compound & space group & case & method & result \\
\hline
ZnGeSe2 & P3m1 & - & DFT-r2SCAN & refractive index for light polarized perpendicular to the c axis 3.337; n (E ∥ c) 3.098 \\
ordered Cd0.5Zn0.5S & I-42d & - & DFT-r2SCAN & hull distance 8 meV per atom; E_coh per atom 3.00 eV per atom; calculated density 4.51 g/cm³ \\
Tb3FeGaS7 & P63 & at T = 300 K & DFT-r2SCAN & percentage ratio of third-order to harmonic forces under classical thermal sampling 18; four-phonon share of heat-carrying phonon scattering in per cent 12; tunnelling contribution as a percentage of thermal conductivity 31 \\
Ca2GaSbSe5 & Cmc21 & - & r2SCAN+rVV10 & phonon cut-off frequency ν_max 295 cm^-1; highest zone-center longitudinal optical phonon frequency 295 cm^-1; mean vibrational frequency 134 cm^-1; first-moment Debye temperature 258 K; largest phonon band gap 16 cm^-1; zero-point vibrational energy 25.0 meV per atom \\